DFT results

formula & symmetry & system & functional & result \\
\hline
C14 HfFe2 & P63/mmc & on the lattice of TiFe2 & DFT-PBEsol & density of states within about 0.4 eV of the Fermi energy 1.169 states/eV per atom; spin polarization near the Fermi level -11.17 %; highest spin magnetic moment among all atomic sites 0.731 μB \\
Hf$_3$Nb$_2$Al$_3$ & P6$_3$/mcm, no. 193 & at the lattice parameters of Ti$_3$Nb$_2$Al$_3$ & DFT-PBEsol & density of states within about 0.4 eV of the Fermi energy 0.679 states/eV per atom \\
Co$_3$Ir$_2$Si$_{10}$ & R$\bar{3}$m, no. 166 & - & DFT (r2SCAN) & density of states within about 0.4 eV of the Fermi energy 0.307 states/eV per atom \\
Hf5CuSn3 & P63/mcm & +1% biaxial strain in the (0001) plane & DFT-PBE & density of states within about 0.4 eV of the Fermi energy 0.701 states/eV per atom \\